Simulation summary

Within r²SCAN+rVV10, Sr4Se3S (R-3m) is found to have a highest phonon frequency ω_max of 263 cm-1, a frequency of the uppermost LO branch as q → 0 of 263 cm-1, a ⟨ω_ph⟩ of 131 cm-1, a θ_D (from mean phonon frequency) of 250 K, a maximum phonon gap width Δω_max of 0 cm-1 and a zero-point energy of 24.3 meV/atom.

Within r²SCAN with spin–orbit coupling, holes in Bi2O2S (P-3m1) is found to have a maximum power factor divided by relaxation time at 300 K of 28 ×10¹⁰ W/(m K² s), a maximum power factor divided by relaxation time at 600 K of 63 ×10¹⁰ W/(m K² s) and a maximum power factor divided by relaxation time at 900 K of 84 ×10¹⁰ W/(m K² s).